Calculated properties

| Compound | Symmetry | Theory | Result |
|---|---|---|---|
| Sr2CuAu4Al3 | #115 | r²SCAN | avg. Bader vol. (Sr) 18.7 Å³; avg. Bader vol. (Cu) 15.8 Å³; avg. Bader vol. (Au) 31.9 Å³; avg. Bader vol. (Al) 9.9 Å³ |
| MnRuIrGe | #216 | r²SCAN | avg. Bader vol. (Mn) 9.3 Å³; avg. Bader vol. (Ru) 15.4 Å³; avg. Bader vol. (Ir) 18.0 Å³; avg. Bader vol. (Ge) 11.9 Å³ |
| Tl4Sb2S5 | #8 | r2SCAN+rVV10 | avg. Bader vol. (Tl) 28.9 Å³; avg. Bader vol. (Sb) 25.2 Å³; avg. Bader vol. (S) 28.9 Å³ |
| C6H9ClINO | #14 | r2SCAN+rVV10 | avg. Bader vol. (C) 10.5 Å³; avg. Bader vol. (H) 4.3 Å³; avg. Bader vol. (O) 20.2 Å³; avg. Bader vol. (N) 13.1 Å³; avg. Bader vol. (I) 44.6 Å³; avg. Bader vol. (Cl) 33.6 Å³ |